Calculated properties

Sn-doped rutile TiO₂ (1 Sn replacing Ti in 8 formula units), (110) film coherently strained to MoO₂, space group Cm, axes of the ideal rutile cell with a ≤ b | PBEsol (remark: the same calculation in r2SCAN+rVV10 missed its lab check; the cell is polar, so this may be a frozen ferroelectric's response; r2SCAN+rVV10 missed a lab check of how strain shifts anatase's soft mode; undoped rutile TiO2 comes out much too soft) | soft-mode frequency (E ∥ a): 66 1/cm | wavenumber of the soft transverse optical phonon polarised along b: 66 1/cm | soft-mode frequency along the c axis: 134 1/cm | relative weight of the soft mode in the phonon part of the permittivity (E ∥ a): 0.24 | relative weight of the soft mode in the phonon part of the permittivity (E ∥ b): 0.24 | relative contribution of the soft mode to the lattice dielectric constant along c: 0.28
perovskite-type BaZrO₃, (111) layer biaxially strained by 0%, C2/m space group, pseudocubic axes a, b, c sorted from shortest to longest | r2SCAN+rVV10 (remark: this method missed its lab check; its symmetry isn't settled; r2SCAN+rVV10 missed a lab check of how strain shifts anatase's soft mode) | soft-mode frequency (E ∥ a): 112 1/cm | wavenumber of the soft transverse optical phonon polarised along b: 112 1/cm | soft-mode frequency along the c axis: 115 1/cm | relative weight of the soft mode in the phonon part of the permittivity (E ∥ a): 0.12 | relative weight of the soft mode in the phonon part of the permittivity (E ∥ b): 0.37 | relative contribution of the soft mode to the lattice dielectric constant along c: 0.47